{"formula": "clean Cu(111) vs. amorphous HfO₂ with 6.7 OH/nm²", "case": "initial uptake of MoO2Cl2 after the inhibitor acetylacetone (enol) (100 Pa; a layer with a one-molecule gap in each cell wherever it stays), precursor at 10 Pa", "xc": "transition-state theory on optB88-vdW//r2SCAN+rVV10 (no better than guessing on published processes)", "remark": "r2SCAN+rVV10 missed its lab check on sticking probabilities; first steps on ideal surfaces, not a film's selectivity; one patch of a glass that a learned potential made; the limits are for a further step that takes 1 s or no time; this approach missed its lab check on selectivity; uptake on Cu(111) may be too high; uptake on HfO2 is rough", "lower limit of log10 of the uptake rate on Cu(111) over that on HfO2 (250 °C)": -5.7, "upper limit of log10 of the uptake rate on Cu(111) over that on HfO2 (250 °C)": 0.0}